DFT results

compound; symmetry; case; functional; result
rhombohedral GeSb3; R-3m, No. 166; -; optB86b-vdW; cell volume per atom 28 Å³/atom
monoclinic Si7C; Pm, No. 6; on the lattice of Ge7C; MACE-MPA-0 (machine-learned potential); lowest zone-center optical phonon frequency (negative if imaginary) 129.5 cm⁻¹